Relaxed structures from a DFT study of randomly placed As atoms on Ir sites in Ir (Fm-3m); 2.9 per 100 lattice sites

They can include metastable forms, forms that only their symmetry keeps from distorting, and reference structures, such as a clean host or a free molecule. Many lattices were held, and may come from another functional. Learned potentials proposed many of the starting structures, and made any amorphous part.

A periodic cell (6 As and 202 Ir atoms), relaxed in PBEsol with the lattice free:
208
Lattice="3.8432 -9.5958 9.5972 3.8381 -7.6786 -11.5163 13.4328 5.7536 0.0034" pbc="T T T"
Ir 5.743 -7.676 -9.598
Ir 7.66 -5.757 -9.566
Ir 11.535 -5.754 -9.601
Ir 9.601 -3.835 -9.589
Ir 13.415 -3.825 -9.593
Ir 17.29 -3.83 -9.588
Ir 15.353 -1.931 -9.59
Ir 5.741 -9.596 -7.655
Ir 9.611 -9.597 -7.65
Ir 3.833 -7.677 -7.667
Ir 7.681 -7.666 -7.67
Ir 11.525 -7.682 -7.663
Ir 5.773 -5.759 -7.689
Ir 9.604 -5.758 -7.677
Ir 13.42 -5.761 -7.656
Ir 17.286 -5.776 -7.66
Ir 15.362 -3.85 -7.682
Ir 7.681 -3.828 -7.667
Ir 11.516 -3.835 -7.674
Ir 13.436 -1.922 -7.673
Ir 15.347 -0.002 -7.663
Ir 9.597 -11.52 -5.755
Ir 7.68 -9.592 -5.768
Ir 5.758 -7.681 -5.757
Ir 9.596 -7.677 -5.752
Ir 13.431 -7.679 -5.755
Ir 17.275 -7.683 -5.751
Ir 3.862 -5.766 -5.789
Ir 15.355 -5.763 -5.76
Ir 5.755 -3.84 -5.762
Ir 9.601 -3.844 -5.76
Ir 13.434 -3.842 -5.758
Ir 7.691 -1.935 -5.788
Ir 11.514 -1.922 -5.759
Ir 15.355 -1.919 -5.754
Ir 13.412 -0.001 -5.768
Ir 5.766 -11.523 -5.746
Ir 11.53 -9.597 -5.745
Ir 7.677 -5.757 -5.749
Ir 11.508 -5.758 -5.744
Ir 17.264 -3.844 -5.741
Ir 3.845 -3.85 -3.855
Ir 5.786 -1.916 -3.865
Ir 7.689 -0.028 -3.883
As 15.348 -0.031 -3.869
Ir 9.6 -13.432 -3.838
Ir 7.668 -11.509 -3.845
Ir 11.509 -11.507 -3.834
Ir 15.356 -11.517 -3.84
Ir 5.767 -9.608 -3.837
Ir 9.604 -9.604 -3.839
Ir 13.432 -9.599 -3.838
Ir 17.274 -9.597 -3.831
Ir 3.857 -7.681 -3.824
Ir 7.68 -7.682 -3.84
Ir 11.517 -7.681 -3.831
Ir 15.353 -7.681 -3.837
Ir 19.194 -7.689 -3.831
Ir 5.751 -5.756 -3.842
Ir 9.61 -5.756 -3.842
Ir 13.438 -5.759 -3.837
Ir 17.272 -5.765 -3.833
Ir 7.677 -3.852 -3.846
Ir 11.505 -3.845 -3.831
Ir 15.359 -3.832 -3.84
Ir 9.594 -1.927 -3.837
Ir 13.422 -1.938 -3.838
Ir 11.522 -0.01 -3.836
Ir 13.409 1.924 -3.837
As 3.825 -2.054 -2.009
Ir 7.687 -17.264 -1.919
Ir 9.579 -15.329 -1.918
Ir 7.672 -13.415 -1.918
Ir 11.519 -13.438 -1.916
Ir 15.367 -13.395 -1.903
Ir 5.761 -11.521 -1.916
Ir 9.597 -11.517 -1.918
Ir 13.433 -11.518 -1.917
Ir 17.276 -11.514 -1.916
Ir 7.682 -9.597 -1.918
Ir 11.516 -9.594 -1.911
Ir 15.355 -9.594 -1.919
Ir 19.192 -9.598 -1.91
Ir 5.766 -7.68 -1.917
Ir 9.593 -7.676 -1.918
Ir 13.435 -7.676 -1.917
Ir 17.273 -7.68 -1.913
Ir 3.854 -5.756 -1.911
Ir 7.689 -5.778 -1.922
Ir 11.518 -5.766 -1.916
Ir 15.353 -5.758 -1.918
Ir 1.895 -3.852 -1.905
Ir 5.782 -3.852 -1.912
Ir 9.591 -3.843 -1.917
Ir 13.433 -3.842 -1.918
Ir 17.278 -3.845 -1.914
Ir 7.676 -1.906 -1.929
Ir 11.52 -1.945 -1.922
Ir 15.348 -1.934 -1.903
Ir 5.797 0.001 -1.944
Ir 9.607 -0.017 -1.922
Ir 13.4 -0.02 -1.902
Ir 11.497 1.92 -1.909
Ir 13.43 3.838 -1.92
Ir 7.675 -15.344 0.002
Ir 9.596 -13.428 0.003
Ir 7.68 -11.513 0.003
Ir 11.518 -11.517 0.001
Ir 15.349 -11.491 0.014
Ir 5.76 -9.601 0.003
Ir 9.6 -9.599 0.001
Ir 13.442 -9.6 0.006
Ir 17.282 -9.597 0.003
Ir 3.845 -7.676 -0.001
Ir 7.682 -7.685 -0.002
Ir 11.518 -7.679 0.001
Ir 15.353 -7.676 -0.003
Ir 19.196 -7.684 0.012
Ir 5.768 -5.764 0.01
Ir 9.598 -5.755 0.001
Ir 13.436 -5.761 0.003
Ir 17.276 -5.764 -0.001
Ir 3.834 -3.853 0.005
Ir 7.687 -3.851 0.002
Ir 15.355 -3.854 0.01
Ir 11.511 -3.844 0.002
Ir 1.866 -1.918 0
Ir 5.803 -1.918 0.001
Ir 9.59 -1.928 0.002
Ir 13.433 -1.936 0.003
Ir 7.673 -0.013 0.022
Ir 11.506 -0.019 0.003
Ir 15.346 -0.014 -0.008
As 3.864 0.171 -0.021
Ir 9.593 1.922 0
Ir 13.415 1.901 0.005
Ir 5.775 1.95 0.023
Ir 11.518 3.86 -0.014
Ir 7.681 -13.435 1.92
Ir 5.758 -11.502 1.911
Ir 9.595 -11.516 1.921
Ir 13.435 -11.517 1.926
Ir 7.682 -9.599 1.92
Ir 11.515 -9.59 1.919
Ir 15.345 -9.6 1.905
Ir 5.765 -7.68 1.927
Ir 9.6 -7.674 1.919
Ir 13.435 -7.676 1.92
Ir 17.266 -7.679 1.924
Ir 3.835 -5.76 1.926
Ir 7.685 -5.781 1.919
Ir 11.52 -5.76 1.92
Ir 15.359 -5.755 1.918
Ir 1.886 -3.856 1.912
Ir 5.781 -3.85 1.915
Ir 9.601 -3.842 1.921
Ir 13.435 -3.844 1.923
Ir 17.27 -3.833 1.92
Ir 7.666 -1.941 1.942
Ir 11.521 -1.918 1.929
Ir 15.359 -1.937 1.923
Ir 5.795 0.006 1.938
Ir 9.595 -0.015 1.919
Ir 13.438 -0.036 1.924
As 11.486 1.936 1.949
As 3.85 -2.044 2.004
Ir 5.762 -13.423 3.823
Ir 7.682 -11.513 3.845
Ir 5.759 -9.599 3.839
Ir 9.601 -9.594 3.834
Ir 13.444 -9.594 3.838
Ir 3.843 -7.67 3.834
Ir 7.673 -7.673 3.825
Ir 11.522 -7.676 3.849
Ir 15.357 -7.68 3.827
Ir 5.758 -5.757 3.842
Ir 9.603 -5.755 3.836
Ir 13.437 -5.758 3.839
Ir 17.265 -5.764 3.828
Ir 7.682 -3.846 3.844
Ir 11.518 -3.83 3.834
Ir 15.358 -3.843 3.847
Ir 9.59 -1.923 3.84
Ir 13.437 -1.923 3.846
Ir 15.353 -0.011 3.849
Ir 3.833 -3.861 3.859
Ir 11.515 -0.017 3.861
Ir 5.741 -11.53 5.739
Ir 9.589 -7.67 5.739
Ir 13.451 -7.678 5.748
Ir 11.521 -5.745 5.746
Ir 17.272 -3.838 5.746
Ir 7.683 -9.588 5.751
Ir 5.766 -7.679 5.76
Ir 3.846 -5.773 5.773
Ir 7.678 -5.749 5.751
Ir 15.357 -5.746 5.769
Ir 9.599 -3.843 5.759
Ir 13.442 -3.847 5.758
Ir 11.518 -1.932 5.771
Ir 15.352 -1.923 5.764
Ir 5.736 -9.589 7.669
Ir 3.833 -7.667 7.678
Ir 7.699 -7.68 7.666
As 11.506 -7.696 7.69
Ir 9.588 -5.74 7.678
Ir 13.441 -5.744 7.679
Ir 15.365 -3.815 7.673

A periodic cell (6 As and 202 Ir atoms), relaxed in PBEsol with the lattice free:
208
Lattice="3.8376 -7.6773 -11.5184 -11.5174 3.8409 -7.6822 7.6749 11.5155 -3.8394" pbc="T T T"
Ir -3.84 1.924 -21.119
Ir -1.935 3.853 -21.121
Ir -0.005 5.762 -21.115
Ir -5.773 -1.908 -19.202
Ir -3.841 0.002 -19.196
Ir -1.933 1.926 -19.189
Ir -3.845 3.84 -19.199
Ir -0.006 3.839 -19.201
Ir -1.927 5.759 -19.205
Ir 1.901 5.764 -19.182
Ir -0.01 7.682 -19.2
Ir -5.767 -3.835 -17.28
Ir -7.685 -1.922 -17.282
Ir -3.847 -1.917 -17.272
Ir -5.762 0.003 -17.279
Ir -1.928 -0.006 -17.259
Ir 1.91 0.002 -17.277
Ir -3.834 1.919 -17.284
Ir -0.013 1.921 -17.282
Ir 3.84 1.92 -17.275
Ir -1.923 3.848 -17.276
Ir 1.915 3.837 -17.279
Ir 5.753 3.84 -17.278
Ir -3.848 5.752 -17.279
Ir -0.006 5.758 -17.292
Ir 3.842 5.762 -17.282
Ir -1.937 7.677 -17.292
Ir 1.913 7.679 -17.275
Ir -0.016 9.597 -17.287
Ir -3.841 -3.842 -15.361
Ir -5.763 -1.916 -15.362
Ir 1.918 -1.918 -15.356
Ir -7.693 0.003 -15.376
Ir -3.84 0.004 -15.357
Ir 0.012 0.002 -15.37
Ir 3.837 -0.002 -15.357
Ir -5.762 1.916 -15.366
Ir -1.921 1.93 -15.355
Ir 1.917 1.923 -15.36
Ir 5.753 1.922 -15.355
Ir -3.85 3.849 -15.376
Ir -0.002 3.834 -15.363
Ir 3.839 3.837 -15.362
Ir 7.681 3.832 -15.356
Ir 1.919 5.736 -15.385
Ir -1.917 5.759 -15.369
Ir 5.763 5.754 -15.363
Ir -3.844 7.677 -15.365
Ir -0.029 7.668 -15.384
Ir 3.838 7.692 -15.368
Ir -1.923 9.599 -15.354
Ir 1.905 9.599 -15.404
Ir -0.009 -3.833 -15.345
Ir -1.922 -1.911 -15.35
Ir -1.915 -3.839 -13.451
Ir -3.844 -1.923 -13.45
Ir -5.786 0.021 -13.474
Ir -1.906 -0.006 -13.458
Ir -3.837 1.938 -13.453
Ir -1.93 3.831 -13.455
Ir -3.862 9.594 -13.463
Ir 0.004 9.596 -13.465
Ir -1.929 11.542 -13.467
Ir -0.011 -5.756 -13.428
Ir 1.92 -3.835 -13.435
Ir 0.002 -1.92 -13.439
Ir 3.838 -1.91 -13.431
Ir 1.914 0.002 -13.438
Ir 5.758 0.003 -13.436
Ir -7.675 1.92 -13.443
Ir -0.001 1.926 -13.436
Ir 3.838 1.922 -13.439
Ir 7.669 1.92 -13.432
Ir -5.765 3.842 -13.446
Ir 1.921 3.85 -13.444
Ir 5.766 3.831 -13.438
Ir 9.594 3.839 -13.439
Ir -0.009 5.746 -13.45
Ir -3.841 5.756 -13.442
Ir 3.849 5.751 -13.445
Ir 7.671 5.755 -13.438
Ir -5.768 7.67 -13.443
Ir -1.909 7.665 -13.441
As 1.9 7.684 -13.424
Ir 5.739 7.672 -13.44
As -1.917 9.701 -11.62
Ir 1.91 -5.751 -11.52
Ir 0.005 -3.84 -11.512
Ir 3.844 -3.843 -11.521
Ir -1.906 -1.93 -11.519
Ir 1.917 -1.92 -11.519
Ir 5.758 -1.92 -11.517
Ir -7.674 0.004 -11.53
As -3.843 0.002 -11.534
Ir -0.011 0.004 -11.519
Ir 3.838 -0.006 -11.527
Ir -9.603 1.937 -11.54
Ir -5.763 1.925 -11.506
Ir -1.9 1.935 -11.527
Ir 1.919 1.92 -11.519
Ir 5.751 1.92 -11.515
Ir -3.842 3.83 -11.524
Ir 0.011 3.845 -11.518
Ir 3.838 3.841 -11.523
Ir 7.679 3.837 -11.509
Ir -7.683 3.852 -11.526
Ir 1.925 5.723 -11.499
Ir -5.772 5.759 -11.535
Ir -1.922 5.751 -11.537
Ir 5.76 5.751 -11.521
Ir 9.586 5.761 -11.521
Ir -3.856 7.682 -11.526
Ir 0.024 7.657 -11.511
Ir 3.85 7.668 -11.499
Ir 7.664 7.683 -11.522
Ir -5.75 9.6 -11.515
Ir 1.905 9.629 -11.506
Ir -3.862 11.544 -11.524
Ir 0.009 11.53 -11.51
Ir -1.912 13.425 -11.515
Ir 1.927 -3.839 -9.594
Ir -3.827 -1.923 -9.591
Ir 0.001 -1.932 -9.609
Ir 3.837 -1.915 -9.602
Ir -5.766 -0.031 -9.612
Ir -1.9 0.002 -9.587
Ir 1.919 -0.003 -9.602
Ir 5.75 -0.001 -9.6
Ir -7.696 1.931 -9.623
Ir -3.825 1.937 -9.609
Ir -0.006 1.919 -9.588
Ir 3.845 1.919 -9.614
Ir -9.601 3.841 -9.6
Ir -5.773 3.838 -9.605
Ir 1.936 3.818 -9.587
Ir 5.756 3.835 -9.602
Ir -1.919 3.858 -9.604
Ir -3.86 5.74 -9.603
Ir -7.674 5.763 -9.591
Ir 0.016 5.752 -9.602
Ir 3.846 5.758 -9.596
Ir 7.675 5.758 -9.599
Ir -5.752 7.676 -9.602
Ir 1.92 7.683 -9.612
Ir 5.765 7.683 -9.591
Ir -3.875 9.609 -9.589
Ir 0.013 9.596 -9.586
Ir 3.829 9.59 -9.595
Ir -1.923 11.507 -9.595
Ir 1.926 11.517 -9.573
Ir -0.02 13.448 -9.572
As -1.936 7.576 -9.507
Ir -1.91 -1.926 -7.678
Ir 1.918 -1.919 -7.686
Ir -3.831 -0.009 -7.696
Ir 0.005 -0.007 -7.682
Ir 3.841 -0.002 -7.683
As -5.756 1.924 -7.682
Ir -1.944 1.926 -7.689
Ir 1.936 1.923 -7.698
Ir 5.751 1.917 -7.682
Ir 0 3.846 -7.689
Ir 3.846 3.842 -7.672
Ir -7.7 3.851 -7.676
Ir -3.826 3.858 -7.671
Ir -5.772 5.746 -7.685
Ir -1.908 5.753 -7.658
Ir 1.922 5.754 -7.68
Ir 5.747 5.755 -7.69
Ir -3.863 7.68 -7.664
Ir 0.01 7.673 -7.658
Ir 3.837 7.674 -7.68
Ir 7.664 7.679 -7.689
Ir -1.922 9.622 -7.667
Ir 1.918 9.584 -7.664
Ir 5.755 9.599 -7.675
Ir -0.006 11.516 -7.679
Ir 3.843 11.513 -7.671
Ir 1.921 -3.836 -5.76
Ir 0.007 -1.907 -5.755
Ir -1.931 -0.016 -5.759
Ir 1.92 -0.009 -5.768
As 0.008 1.922 -5.759
Ir 3.823 1.919 -5.764
Ir -5.757 3.851 -5.75
Ir 1.929 3.853 -5.757
Ir 0.005 5.746 -5.752
Ir -3.848 5.76 -5.763
Ir 3.849 5.765 -5.757
Ir 1.929 7.678 -5.752
Ir 5.749 7.673 -5.757
Ir 3.834 9.599 -5.764
Ir 7.678 9.588 -5.753
Ir 5.756 11.515 -5.758
Ir -3.814 1.915 -5.744
Ir -1.928 3.838 -5.737
Ir -5.753 1.912 -3.856
Ir -0.006 -0.004 -3.825
Ir -1.925 1.923 -3.816
Ir 1.941 1.915 -3.825
Ir 3.84 3.844 -3.837
Ir 0.005 3.854 -3.818
Ir 1.921 5.761 -3.837
Ir 3.832 7.679 -3.843
Ir 5.744 9.608 -3.841
Ir -0.008 1.919 -1.936
Ir 1.922 3.84 -1.915
Ir -0.002 0 -0.003

A periodic cell (6 As and 202 Ir atoms), relaxed in PBEsol with the lattice free:
208
Lattice="0.0032 11.5114 -7.6765 0 -7.6743 -11.5146 -15.3628 -0.003 0.002" pbc="T T T"
Ir -11.535 1.898 -17.27
Ir -7.663 1.94 -17.271
Ir -3.837 1.9 -17.271
Ir -0.007 1.925 -17.268
Ir -13.451 3.827 -17.276
Ir -9.614 3.816 -17.275
Ir -5.734 3.82 -17.274
As -1.898 3.811 -17.282
Ir -3.838 -0.007 -15.352
Ir 0.001 -0.004 -15.356
Ir -13.443 1.919 -15.35
Ir -9.599 1.912 -15.362
Ir -11.52 3.839 -15.351
Ir -13.454 5.747 -15.358
Ir -13.456 -1.927 -15.333
Ir -9.593 -1.922 -15.343
Ir -11.52 0.007 -15.331
Ir -7.678 -0.007 -15.345
Ir -5.756 1.916 -15.35
Ir -1.921 1.903 -15.334
Ir -15.349 3.848 -15.335
Ir -7.675 3.825 -15.338
Ir -3.851 3.842 -15.336
Ir -9.622 5.756 -15.32
Ir -5.726 5.765 -15.342
Ir -1.913 5.761 -15.341
Ir -7.665 5.756 -13.457
Ir -13.446 -3.841 -13.434
Ir -9.602 -3.844 -13.441
Ir -5.756 -3.845 -13.442
Ir -1.918 -3.829 -13.45
Ir -11.515 -1.919 -13.435
Ir -7.671 -1.907 -13.429
Ir -3.848 -1.919 -13.424
Ir -0.003 -1.917 -13.414
Ir -13.444 0 -13.44
Ir -9.602 0 -13.433
Ir -5.752 0.002 -13.437
Ir -1.918 -0.007 -13.43
Ir -11.525 1.922 -13.428
Ir -7.68 1.905 -13.428
Ir -3.834 1.916 -13.438
Ir 0.001 1.915 -13.44
Ir -13.44 3.827 -13.423
Ir -9.601 3.817 -13.432
Ir -5.761 3.829 -13.418
Ir -1.915 3.835 -13.442
Ir -11.546 5.758 -13.429
Ir -3.828 5.757 -13.418
Ir 0.004 5.759 -13.428
Ir -5.753 7.659 -13.414
Ir -13.442 -5.757 -11.513
Ir -9.619 -5.763 -11.531
Ir -5.741 -5.757 -11.535
Ir -1.922 -5.738 -11.525
Ir -15.36 -3.849 -11.511
Ir -11.527 -3.841 -11.521
Ir -7.681 -3.825 -11.533
Ir -3.833 -3.842 -11.52
Ir -13.454 -1.92 -11.532
Ir -9.613 -1.92 -11.516
Ir -5.754 -1.919 -11.524
Ir -1.901 -1.91 -11.538
Ir -15.356 0.011 -11.509
Ir -11.525 0.008 -11.511
Ir -7.68 0.009 -11.517
Ir -3.84 0.011 -11.515
Ir -13.459 1.904 -11.51
Ir -9.599 1.932 -11.516
Ir -5.745 1.914 -11.519
Ir -1.918 1.921 -11.515
Ir -11.547 3.812 -11.52
Ir -7.659 3.82 -11.523
Ir -3.833 3.835 -11.517
Ir 0.002 3.833 -11.516
Ir -5.775 5.746 -11.496
Ir -13.424 5.754 -11.514
As -9.598 5.757 -11.519
Ir -1.918 5.758 -11.511
Ir -15.354 7.668 -11.51
Ir -11.54 7.682 -11.504
Ir -7.661 7.69 -11.504
Ir -3.837 7.671 -11.51
Ir -11.517 -5.76 -9.593
As -7.695 -5.757 -9.585
Ir -15.345 -5.748 -9.592
Ir -3.868 -5.749 -9.589
Ir -13.434 -3.831 -9.598
Ir -9.616 -3.84 -9.614
Ir -5.748 -3.823 -9.612
Ir -1.918 -3.846 -9.6
Ir -11.554 -1.918 -9.616
Ir -7.668 -1.939 -9.635
Ir -3.809 -1.913 -9.623
Ir -0.002 -1.922 -9.595
Ir -13.444 -0.011 -9.594
Ir -9.597 -0.001 -9.601
Ir -5.756 0.008 -9.604
Ir -1.922 -0.008 -9.596
Ir -11.524 1.905 -9.605
Ir -7.678 1.918 -9.592
Ir -3.834 1.918 -9.597
Ir -0.002 1.915 -9.596
Ir -13.445 3.836 -9.592
Ir -9.599 3.825 -9.592
Ir -5.755 3.836 -9.597
Ir -1.919 3.839 -9.595
Ir -11.532 5.747 -9.564
Ir -7.658 5.746 -9.585
Ir -3.837 5.75 -9.59
Ir -0.005 5.751 -9.608
Ir -13.445 7.671 -9.589
Ir -9.599 7.681 -9.582
Ir -5.752 7.674 -9.593
Ir -1.918 7.658 -9.601
Ir -11.513 9.598 -9.611
Ir -7.678 9.584 -9.604
Ir -3.844 9.593 -9.6
Ir 0.001 9.591 -9.605
Ir -7.681 -3.854 -7.659
Ir -11.538 -3.846 -7.674
Ir -3.825 -3.836 -7.677
Ir -0.001 -3.834 -7.677
Ir -13.436 -1.918 -7.67
As -9.586 -1.923 -7.679
As -5.785 -1.918 -7.67
Ir -1.928 -1.919 -7.671
Ir -11.54 0.009 -7.674
Ir -7.671 0.03 -7.677
Ir -3.828 0.005 -7.674
Ir -0.001 0 -7.677
Ir -13.452 1.922 -7.678
Ir -9.611 1.902 -7.667
Ir -5.744 1.916 -7.679
Ir -1.913 1.926 -7.681
Ir -11.515 3.807 -7.689
Ir -7.678 3.826 -7.672
Ir -3.842 3.825 -7.674
Ir -0.002 3.822 -7.677
Ir -13.463 5.745 -7.679
Ir -9.59 5.753 -7.697
Ir -5.752 5.753 -7.665
Ir -1.917 5.753 -7.671
Ir -11.517 7.689 -7.695
Ir -7.679 7.676 -7.681
Ir -3.837 7.672 -7.68
Ir 0.002 7.677 -7.678
Ir -13.444 9.585 -7.68
Ir -9.598 9.598 -7.668
Ir -5.756 9.586 -7.679
Ir -1.918 9.569 -7.704
Ir -13.448 -3.837 -5.755
Ir -9.604 -3.837 -5.75
Ir 0 -1.917 -5.758
Ir -13.445 0.005 -5.757
Ir -1.912 0.012 -5.756
Ir -13.452 3.822 -5.755
Ir -9.588 3.825 -5.757
Ir -5.761 3.833 -5.752
Ir -1.917 3.839 -5.756
Ir -15.345 5.76 -5.768
As -11.531 5.774 -5.76
Ir -7.687 5.758 -5.762
Ir -3.845 5.757 -5.767
Ir -13.431 7.673 -5.753
Ir -9.585 7.692 -5.751
Ir -5.771 7.668 -5.755
Ir -1.923 7.688 -5.756
Ir -1.917 -3.83 -5.746
Ir -11.539 -1.92 -5.745
Ir -7.679 -1.911 -5.71
Ir -3.823 -1.916 -5.745
Ir -9.6 0.019 -5.746
Ir -5.764 0.021 -5.742
Ir -11.528 1.926 -5.748
Ir -7.67 1.912 -5.748
Ir -3.835 1.921 -5.75
Ir -0.009 1.913 -5.745
Ir -13.465 -1.912 -3.832
Ir -9.615 -1.927 -3.841
Ir -5.734 -1.908 -3.838
Ir -1.912 -1.923 -3.835
Ir -15.359 -0.007 -3.834
Ir -11.53 -0.007 -3.83
Ir -7.675 -0.006 -3.828
Ir -3.839 -0.005 -3.838
Ir -13.439 1.919 -3.831
Ir -9.599 1.926 -3.826
Ir -5.758 1.93 -3.825
Ir -1.925 1.915 -3.83
Ir -11.524 3.824 -3.825
Ir -7.681 3.84 -3.833
Ir -3.836 3.848 -3.844
Ir 0.002 3.843 -3.842
Ir -5.759 5.755 -3.841
Ir -1.915 5.752 -3.84
Ir -13.439 -0.003 -1.922
Ir -9.599 0.003 -1.912
Ir -5.767 0.008 -1.918
Ir -1.919 0 -1.905
Ir -11.535 1.907 -1.918
Ir -7.682 1.919 -1.906
Ir -3.825 1.92 -1.932
Ir 0 1.921 -1.923
Ir -15.352 0.001 -0.015
Ir -11.531 -0.002 -0.003
Ir -7.676 -0.007 -0.012
Ir -3.844 -0.002 -0.015
